Computed values

We ran transition-state theory on rev-vdW-DF2//r²SCAN+rVV10 (no better than guessing on published processes) on the initial uptake of tricarbonyl(trimethylenemethane)ruthenium after the inhibitor (dimethylamino)trimethylsilane (100 Pa; a layer with a one-molecule gap in each cell wherever it stays) on clean Mo(110) vs. amorphous SiO<sub>2</sub> with 4.1 OH/nm² (10 Pa precursor partial pressure) (remark: this method missed its lab check on sticking probabilities; first steps on ideal surfaces, not a film's selectivity; one patch of a glass that a learned potential made; the limits are for a further step that takes 1 s or no time; the reference surface relaxed to a lower form; the slab has a lower form; this approach missed its lab check on selectivity; uptake on Mo(110) may be too high; uptake on SiO2 is rough) and found that its lower limit of log10 of the uptake-rate ratio Mo(110)/SiO<sub>2</sub> at 250 °C is 16.8 and its upper end of the range of log10(rate on Mo(110) / rate on SiO<sub>2</sub>) for uptake at 250 °C is 19.3.

When a shorted metal-ferroelectric-metal structure of Pca2_1 Hf<sub>0.5</sub>Zr<sub>0.5</sub>O<sub>2</sub>(001) with W(110) as top and bottom electrodes (8 cation planes thick, ordered alloy, bcc W strained to fit the film, abrupt single-domain model, polarization counted from cubic fluorite, with 1/2 O added and 1/2 H added for each outermost cation at its top interface, polarized toward the top interface, at the interface that the polarization points toward) is calculated with r²SCAN+rVV10 (remark: not checked against measurements), the distance between the film's outermost cation plane and the first electrode plane is 2.77 Å, the first-layer buckling of the electrode is 0.37 Å, the areal charge density σ of the nearer electrode half from Bader analysis is 4.78 e/nm², the average Bader charge per H atom in the film's outermost H layer is -0.49 e, the average Bader charge per O atom in the film's outermost O layer is -1.25 e and the z(outermost H) − z(outermost cations) in the film (z pointing outward) is 2.00 Å.

We ran r²SCAN ΔSCF on r²SCAN+rVV10 geometries on a surface Ru atom (bonded to H and 9 Ru, and to Si of the adsorbate; 0.1 Å above the adsorbate-free surface's top heavy atom; one of 6 alike) beside reacted trisilylamine (split into H6NSi3 (on Ru) and 3 × H (on Ru)) on clean Ru(0001) surface (surface concentration Γ = 0.99 nm⁻²) (remark: its lab check passed, but had no case like this; other products may be lower) and found that its binding energy of the Ru 3d5/2 photoemission line (zero at the Fermi level, calibrated using one measured line) is 279.65 eV, its Ru 3d5/2 core-level shift with respect to the substrate line is -0.35 eV, its initial-state term of ΔE<sub>B</sub>(Ru 3d5/2) relative to the substrate line is -0.37 eV and its Ru 3d5/2 XPS shift due to final-state effects, measured from the substrate's own peak is 0.02 eV.

We ran HSE06-D3(BJ)//r²SCAN+rVV10 with a CCSD(T) cluster correction on the reaction GeH3SiH3(g) → GeH2SiH3* + H* (dissociative adsorption) at two bonded surface atoms (bare Si and bare Si) on Si(110) slab with the remaining surface sites capped by H atoms (computational cell spanning 1.25 nm^2) (remark: r2SCAN+rVV10 missed its lab check on barriers) and found that its E<sub>act</sub> (adsorbed reactants → TS) is 0.43 eV, its transition-state energy relative to the separated reactants is -0.08 eV, its reverse activation barrier E<sub>a</sub>,r is 2.59 eV and its overall ΔE‡ (greatest rise from any state to any that follows it) is 0.43 eV.

When Sc<sub>3</sub>As<sub>2</sub> (Pnma, No. 62) (r2SCAN-relaxed structure, b < a < c) is calculated with DFT-PBEsol, the ρ₀λ product along a (constant mean free path approximation) is 62.5 ×10⁻¹⁶ Ω m², the ρλ along the b axis at constant λ is 17.7 ×10⁻¹⁶ Ω m², the (ρ₀λ)_c, constant mean free path is 61.0 ×10⁻¹⁶ Ω m² and the resistivity × mean free path (constant MFP, based on direction-averaged conductivity) is 33.7 ×10⁻¹⁶ Ω m².

When Te-doped t-Hf<sub>0.5</sub>Zr<sub>0.5</sub>O<sub>2</sub> (P42/nmc, 12.5% Te on cation sites) (zero pressure, one Hf<sub>14</sub>Zr<sub>14</sub>Te<sub>4</sub>O<sub>64</sub> SQS) is calculated with r²SCAN+rVV10 (remark: this method missed its lab check; the tetragonal cell is distorted, and is tetragonal only on average), the relative energy with respect to the ferroelectric Pca2_1 phase is 61.4 meV per formula unit.

When the Os<sub>Si</sub> defect in quartz (silica) (P3<sub>2</sub>21, No. 154) (total magnetic moment 2 μB for q = -2 and 3 μB for q = -3) is calculated with DFT-r2SCAN (remark: a lower electronic state was found; an unsure charge correction; such values missed their lab check), the ΔE<sub>rel</sub> at q = -2, initial geometry q = -3 is 1.36 eV, the HR factor, q = -2, starting at the q = -3 geometry is 45, the ħω_eff, charge state q = -2, along the -2/-3 configuration coordinate is 24 meV, the ΔE<sub>rel</sub> at q = -3, initial geometry q = -2 is 1.48 eV, the HR factor, q = -3, starting at the q = -2 geometry is 50 and the ħω_eff, charge state q = -3, along the -2/-3 configuration coordinate is 24 meV.

We ran RPBE on a regular Al-O bond near the interface of amorphous Al2O3 on bixbyite In2O3(001) (2.0 Å into the amorphous Al2O3 from interface 2, total charge 0, reaction: Al-O + H2 → Al-H + H-O) (remark: one path at one site in one model; may include a change elsewhere in the stack; an end point may not be fully relaxed; the path dips below its start; not checked against measurements) and found that its E<sub>TS</sub> − E<sub>IS</sub> is 0.23 eV and its reaction energy is -0.25 eV.

We ran a collision-limit estimate on ωB97M(2)//PBE0-D3(BJ) on the gas-phase reaction GaMe2(Me-amd) → GaMe2 + Me-amd (Me-amd: N,N'-dimethylacetamidinato) (remark: not checked against measurements) and found that its log10 of an upper bound on the high-pressure rate constant in s⁻¹ at 200 °C is -26.2, its log10 of an upper bound on the high-pressure rate constant in s⁻¹ at 300 °C is -18.1 and its log10 of an upper bound on the high-pressure rate constant in s⁻¹ at 400 °C is -12.5.

We ran r²SCAN+rVV10 on polar orthorhombic HfO<sub>2</sub> (space group Pca2_1) with 6.25% of the cations replaced by Al and 6.25% by Ta (unstressed, one Hf<sub>28</sub>Al<sub>2</sub>Ta<sub>2</sub>O<sub>64</sub> SQS, uniform polarization inversion, SA-type oxygen displacement across the cation planes, Pbcm structure on the path) and found that its transition-state volume per cation is 31.86 Å³ and its theoretical E<sub>g</sub> (at the transition state) is 4.2 eV.

When electron-attachment-induced dissociation of gaseous AuS into S⁻ and a neutral gold atom is calculated with ωB97M-V//ωB97X-D3(BJ) (remark: not checked against measurements; includes a large, rough spin-orbit shift), the reaction threshold energy from thermochemistry at 0 K is 0.53 eV.

When gaseous BCl2Br (name: bromodichloroborane) is calculated with binary-encounter-Bethe (BEB) theory on Hartree-Fock orbitals with an ωB97M-V threshold (remark: not checked against measurements), the maximum of the total ionization cross section σ<sub>ion</sub>(E) for electron collisions is 11.2 Å² and the electron energy at the peak of the ionisation cross section is 70 eV.